DFT results

When Cd incorporated on the Ga sublattice (Cd$_\text{Ga}$) (5-fold site) in Ga6 Pu1 (P4/nbm, tetragonal) (on 1 of 24 sublattice sites) is calculated with PET-OMat-S (machine-learned potential) (remark: not the ground state), the substitutional energy is 0.71 eV.
When the neutral H interstitial (H$_\text{i}$) in Ca2 Mg5 Y1 (I4/mmm, tetragonal) (relative to the pure elements, supercell of 32 atoms) is calculated with DFT (r2SCAN), the E$_{form}$ is -0.57 eV.
We ran MACE-MPA-0 (machine-learned potential) on a neutral missing Rb atom (v$_\text{Rb}$) in Cd2 O1 Rb2 Se2 (C2/m, monoclinic) (relative to the pure elements, supercell of 28 atoms) and found that its E$_{form}$ is 2.17 eV.
We ran hybrid DFT (HSE06) on a (10-10) film of AlSiO3 (about 8 Å thick (on the ordered crystal's own axes)) and found that its ionization potential is 6.79 eV.
We ran PBEsol+DMFT on a neutral Nb vacancy in NbMn4In (F-43m) (24-atom cell) and found that its largest long-lived d-shell local moment in the paramagnetic state is 3.311 μB and its highest instantaneous on-site magnetic moment of the d electrons is 3.530 μB.
When Y incorporated on the Ta sublattice (Y$_\text{Ta}$) (site 2 of 2) in Se3 Ta1 (P2$_{1}$/m, monoclinic) (on 1 of 8 sublattice sites) is calculated with hybrid DFT (HSE06), the electronic density of states near the Fermi level (within about 0.4 eV) is 0.092 states/eV per atom.
We ran PET-OMAD-S (machine-learned potential) on CuGa2S3Br (P1) and found that its cell volume per atom is 21.1 A^3/atom.
We ran DFT (PBEsol) on a (101) thin film of Ga1 Ru1 Sr1 (ca. 8 Å thick, in the ordered crystal's own setting) and found that its WF is 3.72 eV.